First-principles data

ZrHfNi$_2$S$_6$ (P$\bar{3}$m1, no. 164)
functional: r2SCAN+rVV10
max. atomic moment: 1.25 μ_B
magnetization: 0.00 T
magnitude of the spin polarisation of the Fermi-level density of states: 0.00 %

V$_4$Nb$_2$O$_9$ (P1, no. 1)
functional: r2SCAN
max. atomic moment: 1.82 μ_B
magnetization: 0.00 T
energy of the lowest non-ferromagnetic order relative to the ferromagnetic state: -225 meV per magnetic atom